Simulation summary

| Crystal | Symmetry | Method | Remark | Highest phonon wavenumber at q = 0 (without LO–TO splitting) [cm-1] |
|---|---|---|---|---|
| AlCuTe2 | #6 | HSE06+D3 | doubtful; without LO-TO splitting | 357 |